Calculated properties

Calculations on CuSiAsTe (R3m) with PET-OMat-S (machine-learned potential) yield a volume of 24.1 Å³/atom.